Simulation summary

At the DFT (r2SCAN) level, LaPd2ZnAl (space group P4/nmm, No. 129) shows a volume of 19.6 Å³/atom.
At the r2SCAN+rVV10 level, the (20-1) face of GeI2Cl2 (space group C2/c, No. 15) shows a surface energy of 0.11 J/m2.
According to r2SCAN+rVV10, Cs2ZrSe3 (space group Cmcm, No. 63) (metal: Li) has a reduction limit against Li of 0.89 V and a capacity for Li of the first step of reduction of 90 mAh/g.
At the an optimally tuned hybrid with spin-orbit coupling level, ZnAl2GeN4 (space group I-42m, No. 121) shows a computed band gap of 4.71 eV.
According to hybrid DFT (HSE06), Sr5B4SeO14 (space group P4/mnc) has a computed least direct gap of 4.31 eV.
According to hybrid DFT (HSE06), NaCuS2 (space group Pnnm, No. 58) has a computed band gap of 1.38 eV.
At the r2SCAN+rVV10 level, BaCaNI (space group R-3m) shows a shear modulus of 25 GPa and a Young's modulus of 64 GPa.
According to DFT (r2SCAN), Sr2Ti3O8 (space group C2/m) has a net moment of 0.00 μB/atom.
At the DFT (r2SCAN) level, NiRh3 (space group I4/mmm, No. 139) shows a volume of 13.1 Å³/atom.
According to PBEsol+DMFT at 600 K with a fixed double counting, VCo2Pd (space group R-3m, No. 166) has a magnetic ions' share of the states at the poorer edge of the gap by DMFT, taken as 0 if there is no gap or a wide band sets it of 0.00 %.
According to r2SCAN+U, SrV2O5 (space group Pmmn, No. 59) has a largest atomic moment of 0.71 μB, a magnetisation of 0.00 T and a lead of parallel spins over the best other order of -16 meV per magnetic atom.
At the r2SCAN+rVV10 level, Ca2TiSnSi2O10 (space group P-1) shows a shear modulus of 68 GPa and a Young's modulus of 175 GPa.
At the r2SCAN, under hydrostatic pressure level, ScAl2CON (space group R-3m, No. 166) shows a bulk modulus under hydrostatic pressure of 191 GPa.
At the DFT (r2SCAN) level, the (0001) face of Y3C2 (space group P-3m1, No. 164) shows a work function of 3.59 eV.
According to DFT (r2SCAN), the (101) face of CoZn3 (space group I4/mmm, No. 139) has a surface energy of 1.50 J/m2.
At the AFQMC on cohesion (with the RPA's size correction) level, ilmenite NaBiO3 (space group R-3, No. 148) shows a cohesive energy by AFQMC of 3.63 eV per atom and a share of the cohesive energy that comes from correlation of 63.4 %.